Task: estimate the ωB97M-V//r2SCAN+rVV10 result for an inhibitor layer of (dimethylamino)dimethyl(octyl)silane (bound by SiMe2(nOct)(NMe2) + H* → SiC10H23* + C2H7N) on OH-terminated amorphous HfO2 (6.7 OH nm⁻²) (1.19 nm² periodic slab model) (remark: r2SCAN+rVV10 missed its lab check on layers' densities and losses; one patch of a glass that a learned potential made; sensitive to the site; this layer may not form).
Answer: number of molecules per unit area at saturation (until sites run out or further molecules gain over 1.0 eV less than the first) 3.3 molecules per nm²

Q: What does transition-state theory on r2SCAN+rVV10 give for MoO2Cl2 adsorbed on a full inhibitor layer of 1-octanethiol (bound by OctSH → C8H17S* + ½ H2; 5.6 per nm²), less one molecule per cell, on clean TiN(100) (1.78 nm² supercell, gas pressure 10 Pa) (remark: not checked against measurements; the adsorbed precursor has a lower state, perhaps behind a barrier; the reference layer relaxed to a lower form; with estimated vibrations)?
A: The lg θ_eq for molecular adsorption at 400 °C, with no reactions considered is -10.1.

Task: estimate the transition-state theory on optB88-vdW//r2SCAN+rVV10 result for RuO4 adsorbed on a full inhibitor layer of (dimethylamino)dimethyl(octyl)silane (bound by SiMe2(nOct)(NMe2) → SiC12H28N* + ½ H2; 1.9 per nm²), less one molecule per cell, on clean (0001) surface of ruthenium (1.57 nm² periodic slab model) (remark: not checked against measurements; the reference layer relaxed to a lower form; with estimated vibrations).
Answer: Arrhenius activation energy of molecular desorption at 250 °C 3.68 eV, log10 k_des (k_des in s⁻¹) for desorption of the intact molecule at 150 °C -26.1, log10 k_des (k_des in s⁻¹) for desorption of the intact molecule at 250 °C -17.7 and log10 k_des (k_des in s⁻¹) for desorption of the intact molecule at 350 °C -12.1

Q: What does optB88-vdW//r2SCAN+rVV10 give for the reaction MoO2(acac)2 → MoO(acac)2* + O* (MoO2(acac)2 = bis(acetylacetonato)dioxomolybdenum) on clean (111) surface of copper (1.48 nm² periodic slab model) (remark: not checked against measurements)?
A: The energy of the adsorbed products relative to the separated reactants is -0.59 eV.

Q: What does transition-state theory on optB88-vdW//r2SCAN+rVV10 give for the reaction O-H* + MoCl5 → O-MoCl4* + HCl at a full inhibitor layer of (dimethylamino)dimethyl(octyl)silane (bound by SiMe2(nOct)(NMe2) + H* → SiC10H23* + C2H7N; 2.8 per nm²), less one molecule per cell, on OH-terminated amorphous SiO2 (4.1 OH nm⁻²) (1.45 nm² supercell, gas pressure 10 Pa) (remark: not checked against measurements; one patch of a glass that a learned potential made; the reference layer relaxed to a lower form; the slab has a lower form; with estimated vibrations)?
A: The Arrhenius activation energy at 400 °C, relative to the adsorbed state is 0.64 eV, the log10 of the first-order rate constant for reaction of the adsorbed species, in s⁻¹, at 400 °C is 5.8, the base-10 logarithm of the reverse rate coefficient in s⁻¹ at 400 °C is 9.8 and the log10 of the reaction probability per impingement at T = 400 °C is -5.1.

Q: What does transition-state theory on optB88-vdW//r2SCAN+rVV10 give for bis(ethylcyclopentadienyl)ruthenium adsorbed on a full inhibitor layer of aniline (bound by aniline → C6H6N* + ½ H2; 2.7 per nm²), less one molecule per cell, on clean (110) surface of tungsten (1.48 nm² periodic slab model) (remark: not checked against measurements; with estimated vibrations)?
A: The Arrhenius activation energy of molecular desorption at 250 °C is 1.07 eV, the log10 k_des (k_des in s⁻¹) for desorption of the intact molecule at 150 °C is 5.5, the log10 k_des (k_des in s⁻¹) for desorption of the intact molecule at 250 °C is 7.9 and the log10 k_des (k_des in s⁻¹) for desorption of the intact molecule at 350 °C is 9.6.

Task: estimate the transition-state theory on optB88-vdW//r2SCAN+rVV10 result for the reaction Ru(EtCp)2 → C14H17Ru* + H* (by C-H scission, on the surface's metal atoms; Ru(EtCp)2 = bis(ethylcyclopentadienyl)ruthenium) at a full inhibitor layer of butanethiol (bound by BuSH → C4H9S* + ½ H2; 5.0 per nm²), less one molecule per cell, on Mo(110), with half a layer of O in threefold hollows (2×1) (1.82 nm² cell, gas at 10 Pa) (remark: not checked against measurements; an unconfirmed saddle; the reference layer relaxed to a lower form; with estimated vibrations).
Answer: Arrhenius activation energy at 250 °C, relative to the adsorbed state 2.12 eV, log10 of the first-order rate constant for reaction of the adsorbed species, in s⁻¹, at 250 °C -6.9, base-10 logarithm of the reverse rate coefficient in s⁻¹ at 250 °C 13.0 and log10 of the reaction probability per impingement at T = 250 °C -18.4

Task: estimate the transition-state theory on rev-vdW-DF2//r2SCAN+rVV10 result for MoO2Cl2 adsorbed on a full inhibitor layer of trimethoxy(phenyl)silane (bound by SiPh(OMe)3 + H* → SiC8H11O2* + CH4O; 1.8 per nm²), less one molecule per cell, on amorphous Al2O3 with 7.2 OH per nm² (1.11 nm² cell, gas at 10 Pa) (remark: not checked against measurements; one patch of a glass that a learned potential made; the slab has a lower form; with estimated vibrations).
Answer: lg θ_eq for molecular adsorption at 400 °C, with no reactions considered -5.6